First-principles data

formula  space group  system  method  remark  result
amorphous-phase Zn2SiO4  -  reaction Si-O + H2 → Si-H + H-O of one molecule with one Si-O bond, at one 1.61 Å bond picked as typical, with the attacked Si bonded to 4 O, and the leaving O to 1 Si and 2 Zn at angles of 118° and 148° to the bond, at the transition state  r2SCAN+rVV10  a learned potential made the glass; other bonds change too; reducing the cations instead may be far more favourable; the highest of 2 saddles; the attacked bond doesn't fully break; a higher saddle may lie on the way  attacked-Si Bader charge 3.15 e; AIM charge on the departing oxygen atom -1.37 e; Bader charge q of the attacking H from the incoming molecule -0.62 e; AIM charge on the hydrogen atom being transferred 0.61 e
AlN(0001) with 3/4 ML NH2 and 1/4 ML NH3 on the Al top layer  -  recoil ejection of Al(NH2) from the surface, kick along the outward normal to the group Al(NH2) as a whole, which has 3 Al-N bonds to the surface and whose Al lies 2.42 Å below the highest atom, 1.00 nm² cell at 0 K, one trajectory after a recoil of 13.92 eV, the departing fragment being the kicked atoms with any ligands that hung on them, less any that have broken away  r2SCAN molecular dynamics  may be off, as the trajectory didn't conserve energy well  kinetic energy of the departing fragment along the surface normal at t = 104.88 fs 0.43 eV; kinetic energy of the departing fragment along the surface normal at t = 158.88 fs 0.14 eV; kinetic energy of the departing fragment along the surface normal at t = 205.38 fs 0.34 eV; kinetic energy of the departing fragment along the surface normal at t = 238.38 fs 0.35 eV; kinetic energy of the departing fragment along the surface normal at t = 278.69 fs 0.48 eV; kinetic energy of the departing fragment along the surface normal at t = 327.78 fs 0.36 eV
attack by H2O2, with retention of its O–O bond, that ruptures the Zr–O bond of a Zr(OH)F2-OZr(OH)3 cluster representing ZrO2 in aqueous medium  -  3 further explicit waters, etchant at 1 mol/L, a path on which the metal first binds the new group  PBE0-D3(BJ)/SMD//B3LYP-D4  this method missed its lab check; in ωB97M-V/SMD it lies below a neighboring minimum, so is no barrier from that side; includes the metal's uptake of water; the metal may hold too few waters; forms with a further bridge, which can be much lower, were left out  Gibbs energy ΔG of transition state 2 (transfer of hydrogen) relative to the infinitely separated reactants at 25 °C -69.8 kJ/mol
H2* → 2 H* on Al/Co-terminated CoAl(110) with 7.7 CH3 per nm² preadsorbed  -  0.91 nm² cell  optB88-vdW//rev-vdW-DF2  the same calculation in rev-vdW-DF2 missed its lab check on clean surfaces' barriers  reverse reaction barrier with respect to separately adsorbed products 2.04 eV; transition-state energy referenced to the vapor-phase reactant 1.20 eV
monoclinic (P21/c) HfO2 with Gd on 12.5% of the cation sites and F on 6.25% of the anion sites  -  stress-free, one quasi-random Hf28Gd4O60F4 cell  HSE06 on r2SCAN+rVV10 geometries  not checked against measurements; 4f levels left out  energy of the highest filled state with respect to the polar Pca2_1 phase's, with the anions as the alignment reference 0.02 eV; conduction band edge relative to that of the polar Pca21 phase, with levels aligned at the anions -0.22 eV
the gas-phase dissociation VCl3(NEt2)⁺ → VCl3 + NEt2⁺ (rearranged)  -  -  ωB97M-V//ωB97X-D3(BJ)  not checked against measurements; the double hybrid and the other functionals disagree; the ion is at best metastable  energy change on dissociation at 0 K -0.77 eV
zinc-blende-type Al0.67Sc0.33N alloyed with Ca and Hf at cation fractions of 8.33% and 8.33%, respectively  -  stress-free, one quasi-random Al24Sc16Hf4Ca4N48 cell  r2SCAN  not checked against measurements  unit-cell dimension a 4.656 angstrom
Ag2Ca  Imma  (100) top surface, current along [010], single crystal with fully diffuse surfaces  r2SCAN + a Boltzmann size-effect model  not checked against measurements; its bulk resistivity comes from a calculation that missed its lab check  electrical resistivity as a 5 nm thin film at 295 K 21.4 μΩ-cm; electrical resistivity as a 10 nm thin film at 295 K 16.4 μΩ-cm; electrical resistivity as a 20 nm thin film at 295 K 13.4 μΩ-cm
low-density a-InGaZnO4 (ρ = 5.24 g/cm³)  -  In atom (with a share of the trapped electrons; neighbours O at 2.10, 2.19, 2.34 and 2.63 Å; nearest metal Zn at 2.86 Å; 2.0 Å from the defect) at an O vacancy with one H 3.1 Å away (charge -1; as H on metal; the missing O was bonded to 1 In, 2 Ga and 1 Zn; the metals nearest to the vacant site are Zn at 1.6 Å, In at 2.0 Å, Ga at 2.3 Å, In at 3.2 Å and Ga at 3.4 Å)  r2SCAN ΔSCF  not checked against measurements; a learned potential made the glass; it may ionize in a larger cell; metals trap two of the electrons, and in HSE06 such forms are almost never as stable as charge +1; without the cell's charged background, about 0.2 eV higher per unit of positive charge  In 3d XPS binding energy shift vs. the mean over In atoms in the defect-free film -0.90 eV
MgZn7Se8  F-43m  interstitial F, an ordered alloy, with the pure elements as reservoirs  rev-vdW-DF2 with HSE06 band edges  a lower state may be missing; not checked against measurements  E_form (EF at midgap) -2.39 eV; ground-state defect charge for EF − EV = Eg/2 -1 e
alpha-quartz SiO2  P3221  P on Si's site next to Sn on Si's site, net spin 1 μB at charge 0 and 0 μB at charge -1, in a metastable form at charge -1  DD-r2SCAN  such barriers missed their lab check, and real ones can be far lower  ΔEb for electron capture, q = 0 (classical, from potential energy curves along the configuration coordinate) 0.60 eV; Eb (Marcus), electron capture, q = 0 0.48 eV
InP (indium phosphide)  -  P_In-P_In associate, charge 0, atom: In with 4 P at 2.54 to 2.64 Å, 3.9 Å from the defect  r2SCAN  -  ground-state q_Bader(In) 0.83 e; Bader charge difference Δq of In (defective minus pristine crystal) 0.01 e
Ru lattice diffusion in face-centred cubic Rh  -  -  PBEsol  the same calculation in r2SCAN missed its lab check; not relaxed in its magnetic state  activation energy for diffusion (including any defect formation energy) 4.44 eV
c-CeO2(110) (fluorite, Fm-3m, free-standing slab, 8 cation layers)  -  with 2 NH3 taken up on each face per 42 Å² cell  one-shot HSE06 on r2SCAN+rVV10 orbitals and geometries  not checked against measurements  surface energy per unit area (mean of both faces, relative to the crystal and free NH3 at 0 K) 0.71 J m-2; energy relative to bulk fluorite (cubic, Fm-3m) and molecular NH3 at 0 K 230.2 meV per cation; adsorption energy per NH3 relative to the bare film (negative if favorable) -0.590 eV
the reaction CH4* → CH3* + H* on Al/Ru-terminated RuAl(110)  -  -  harmonic transition-state theory on rev-vdW-DF2  this method missed its lab check on barriers  log10(kf/s⁻¹) at 200 °C 6.6; log10(kf/s⁻¹) at 300 °C 7.5; log10(kf/s⁻¹) at 400 °C 8.2; log10 of the reverse rate constant in s⁻¹ at 300 °C, per site at unit coverages 7.0; log10 of the reaction probability per gas-surface collision at 300 °C -4.0
pristine Ru(0001)  -  ordered monolayer of the phosphonic acid C18H39O3P (R-PO(OH)2 → RPO3* + H2, R = octadecyl), 3.97 molecules per nm², 1 per cell  rev-vdW-DF2  this kind of calculation missed its lab check; such changes were mostly too negative  coating-induced work function change -1.15 eV